Calculations on tetragonal Al$_{2}$PAs (space group P$\bar{4}$m2, no. 115) (in the unit cell of Ga$_{2}$PAs) with rev-vdW-DF2 yield a softest optical mode frequency at q = 0 (negative if unstable) of 119.4 1/cm.